W₃ZrO₈ (space group P1, triclinic) was studied in DFT-PBEsol, where its volume equals 10.5 Å3/atom.